DFT results

* orthorhombic CaCuSn [No. 44], r2SCAN cell and atomic positions, with b > c > a: r2SCAN+SOC + Boltzmann transport with a constant mean free path (remark: the same calculation in r2SCAN missed its lab check; so anisotropic that a polycrystal's value can lie far from the mean) initial slope dρ_H/dB of the ordinary Hall resistivity for B ∥ a at 295 K (negative if electron-like) 2.58 ×10⁻¹⁰ m³/C, normal Hall coefficient at 295 K (low field along b, negative for n-type conduction) 6.30 ×10⁻¹⁰ m³/C, ordinary part of the weak-field Hall coefficient at 295 K for H//c (R_H < 0 if electron-like) 3.29 ×10⁻¹⁰ m³/C, orientationally averaged weak-field ordinary Hall coefficient at 295 K 4.06 ×10⁻¹⁰ m³/C